First-principles data

compound, symmetry, case, functional, remark, γ_surf [J m⁻²], measured
(11-20) ordered Sn1.5Ge0.5C surface, P3m1, 7.6 Å thick, PET-OMAD-S (machine-learned potential), -, 0.93, -
Ca2PI, R-3m, "(11-20) surface, 4.3 Å film", r2SCAN, -, 0.65, -
IrPt4, I4/m, "(001) surface, 7.9 Å film", PBEsol, doubtful: it includes the strain energy of another functional's geometry, 2.40, -
(0 0 1) β-Co surface, -, 19.0 Å thick, EAM (force field), -, 2.47, "Co (Fm-3m): mean surface energy = 2.282 J/m² (high temperature, near melting point)"
(1 1 0) CoScSn surface, Fmmm, 6.8 Å thick, PBEsol, -, 1.33, -
(0 1 0) SSn surface, Pnma, 6.0 Å thick, MACE-MPA-0 (machine-learned potential), -, 0.41, -
(11-20) AlGa2NP2 surface, P3m1, 3.6 Å thick, MACE-MPA-0 (machine-learned potential), -, 0.42, -
(1 1 0) K surface, Im-3m, 7.4 Å thick, r2SCAN, doubtful: it includes the strain energy of another functional's geometry, 0.12, K (Im-3m): mean surface energy = 0.12 J/m²
(11-20) ordered PbS0.5Se0.5 surface, R-3m, 10.6 Å thick, revPBE, doubtful: it includes the strain energy of another functional's geometry, 0.30, -
(0 0 1) AgAl3 surface, P2/c, 12.1 Å thick, PBE, -, 0.75, -
(1 0 0) IrO2 surface, P4_2/mnm, 11.4 Å thick, PBE, -, 1.91, -
(1 1 1) Ag3Pd surface, Pm-3m, 9.4 Å thick, EAM (force field), -, 1.03, -